Calculated properties

LDA predicts that Ru3Co5 (Pmm2) (+3% biaxial strain in the (010) plane) has a density of states within about 0.2 eV of the Fermi level of 1.604 states/eV per atom, an energy relative to the unstrained cell of 38.60 meV/atom and a mean in-plane stress, positive in tension of 17.79 GPa.
r2SCAN predicts that an atomically thin sheet of ZrSnS2Se2 (+1% biaxial strain in its plane) has an ionization energy of 6.62 eV.
r2SCAN+rVV10 gives boron arsenide (P63/mmc) (-0.5% biaxial strain in the (0001) plane) a lattice constant a of 3.351 Å, a lattice constant c of 7.511 Å, a density of 3.898 g/cm³, a mean distance to the nearest neighbour of 1.935 Å, a shortest distance from B to its first shell of neighbours of 1.935 Å and a longest distance from B to its first shell of neighbours of 1.935 Å. When unstrained BAs (F-43m) is measured, the density is 5.22 g/cm³.
PBE gives GaY3N4 (P-43m) a bulk modulus of 116 GPa.
PET-MAD-S 1.6 (machine-learned potential) predicts that Pb3S2Te (P-3m1) has a volume of 29.4 Å³ per atom.
PET-MAD-S 1.6 (machine-learned potential) gives ordered Ge0.5Si0.5O2 (I-4) (+2.25% biaxial strain in the (001) plane, other dimensions held) an energy relative to the unstrained cell of 2.602 meV/atom and a mean in-plane stress, positive in tension of 1.217 GPa.
PBE predicts that ordered Sn0.25Ge0.625Si0.125 (R3m) has a formation energy of 0.07 eV per atom.
PBE predicts that PtPdMn2 (P4mm) (remark: not the ground state) has a Drude plasma energy (along c) of 4.326 eV, a resistivity times mean free path, ρλ (mean over directions) of 8.954 10⁻¹⁶ Ω m², a resistivity times mean free path, ρλ (in the basal plane) of 8.748 10⁻¹⁶ Ω m² and a resistivity times mean free path, ρλ (along c) of 9.396 10⁻¹⁶ Ω m².